First-principles data

Formula  Symmetry  Case  Method  Remark  Result
alpha-aluminum(III) oxide  R-3c  Mg$_{\mathrm{Al}}$–Va$_{\mathrm{Al}}$ pair, charge -1, spin 1/2, about C1 symmetry, nucleus: Al with 6 O at 1.82 to 1.99 Å, 1.92 Å from the atom with the most spin  PBEsol on HSE06 geometries  the ground state is unsure  quadrupole coupling eQVzz/h of ²⁷Al 3.48 MHz; net spin on the atom (in its Voronoi cell) -0.003 electrons
wurtzite aluminium nitride  -  point defect N$_{\mathrm{i}}$, charge 0, spin 1/2, about Cs symmetry, nucleus: Al with 4 N at 1.87 to 1.90 Å, 4.44 Å from the atom with the most spin, mean of 2 alike  HSE  -  quadrupole coupling eQVzz/h of ²⁷Al 2.38 MHz; field-gradient asymmetry η 0.44; net spin on the atom (in its Voronoi cell) 0.002 electrons; net p spin on the atom (in its PAW sphere) 0.001 electrons